First-principles data

At the PBEsol level, cleavage through a sheet of Ag on Co sites in the (0001) plane of Co (space group P63/mmc) (4.78 Ag per nm² or 1 per 4 primitive cells of the plane, neutral cell, cut between atomic planes 1.98 Å apart) (remark: this method missed its lab check) shows a segregation energy per Ag atom from the bulk to the relaxed fracture surface (negative for an embrittler) of -1.34 eV and a relative change in relaxed W_sep vs. the pure crystal of -20.3 %. According to r2SCAN, F on O's site in amorphous In-Ga-Zn oxide (In:Ga:Zn = 1:3:6) (at an O site originally bonded to Ga at 1.79 Å, Zn at 1.90 Å, Zn at 2.00 Å) (remark: a learned potential made the glass; not checked against measurements; one site in one model; in a larger cell the conduction band may take its electrons; a lower form of another sort isn't counted) has a (-1/+1) defect level below the bottom of the conduction band of -0.66 eV. At the r2SCAN + Boltzmann transport with a constant relaxation time level, rock-salt ScP (space group Fm-3m) (r2SCAN structure) (remark: this method missed its lab check on Hall coefficients for a constant mean free path; the mean Hall coefficient's sign depends on the scattering that is assumed) shows an ordinary Hall coefficient R0 in the weak-field limit at 295 K (negative for electron-like carriers) of -0.889 ×10⁻¹⁰ m³/C. According to r2SCAN+rVV10, bilayer HfS2 in the antiparallel AbC CbA configuration (vertical pressure Pz = 4 GPa, site labels in bottom-up order, uppercase anions) (remark: not checked against measurements) has a relative enthalpy H_rel (reference: AbC AcB stacking) of 189.79 meV per unit cell and an interlayer separation measured between the facing planes of atoms of 3.163 Å.